## SnGeSe₂ in Pmn2₁, no. 31, biaxially strained by +3.6% in the (010) plane
rev-vdW-DF2 results
calculated lowest direct band-gap energy E_dir: 0.901 eV

## WReSe₄, two-dimensional (2D) nanosheet, cell parameters taken from WReS₄
DFT-PBEsol results
vacuum work function: 4.11 eV

## AgTiAl₂ in P6̄m2, no. 187, cell parameters taken from AgCuAl₂
DFT (LDA) results
calculated band gap: 0.00 eV

## Rb5Sr2As3 in I4/mmm
DFT-PBE results
ρ_calc: 3.409 g/cm3
nearest-neighbor distance averaged over all atoms: 3.498 Å
a: 5.591 Å
unit-cell edge length c: 25.79 Å
average distance from the Rb site to the atoms in its nearest-neighbour shell: 3.828 Å

## Cu₃SbSe₄ in I4̄2m, no. 121, biaxially strained by +1% in the (001) plane
PET-OMAD-S (machine-learned potential) results
strain energy per atom: 0.748 meV/atom
mean in-plane stress σ∥ (positive = tensile): 0.544 GPa

## Cd₆S₃Se₂Te in P3m1, no. 156
Stillinger-Weber (force field) results
atomic volume: 27.1 Å^3/atom

## potassium chloride
DFT-PBE results
ε(0): 5.4
measured: static permittivity = 4.68 (NaCl structure)

## CrHfCN in Cm, no. 8
DFT-PBEsol results
maximum site-projected spin moment: 2.024 Bohr magnetons